Compound & Symmetry & System & Theory & Remark & Result \\
\hline
monoclinic Sn$_3$Hf$_2$Se$_{10}$ & C2/m & (001) in-plane biaxial strain of +0.75% & r²SCAN+D3(BJ) & - & longest Se–neighbour distance in the first coordination sphere 2.746 Å; out-of-plane strain normal to (001) -0.443 % \\
Ca2ZnAsSb & Cmc21 & - & N12-SX & - & calculated direct band gap 1.263 eV \\
monoclinic SnMgSi$_2$O$_7$ & C2 & - & rigid-ion Morse (force field) & - & volume 11.5 Å^3/atom \\
trigonal YGeTaO$_6$ & P312 & - & DD-r²SCANH & - & calculated E$_{gap}$ 5.92 eV \\
trigonal Ca$_2$CN$_2$H$_2$ & P-3m1 & using the Sr$_2$CN$_2$H$_2$ cell parameters & AM05 & - & elastic stiffness c13 12.29 GPa; elastic stiffness c33 60.46 GPa; elastic stiffness c44 19.84 GPa; Voigt-Reuss-Hill Poisson ratio ν$_{VRH}$ 0.181; longitudinal wave speed c$_L$ in a polycrystal 5.361 km/s; speed of sound (shear waves, polycrystal) 3.345 km/s \\
orthorhombic GaIn$_4$B$_2$P$_7$ & Imm2 & - & HSEsol & - & calculated E$_{gap}$ 0.89 eV \\
trigonal HgAsP & P3m1 & - & DFT-r2SCAN & doubtful: it relaxed to a cell whose proportions differ from the given one's by over 8%; without LO-TO splitting & highest Γ-point phonon frequency 429 1/cm \\
YbScRh2Te2 & P-4m2 & +1% biaxial strain in the (001) plane, other dimensions held & MS2 & 4f levels left out & calculated E$_{gap}$ 0.00 eV \\